crystal, system, method, remark, C_Q (e²qQ/h) of ¹¹⁵In [MHz], EFG asymmetry parameter η
a-InGaZnO4 (cooling rate 270 K/ps), "In atom (neighbours O at 2.12, 2.21, 2.22, 2.25 and 2.46 Å; H at 1.79 Å; nearest metal Ga at 3.09 Å; 1.79 Å from the defect) at an O vacancy holding two H (charge 0; as two H on metals; the missing O was bonded to 2 In, 1 Ga and 1 Zn; nearest metals Ga at 1.8 Å, In at 2.2 Å, In at 2.3 Å, Zn at 2.3 Å and In at 3.6 Å)", DFT (r2SCAN), "such values missed their lab check, which had only other elements; a learned potential made the glass", -347, 0.40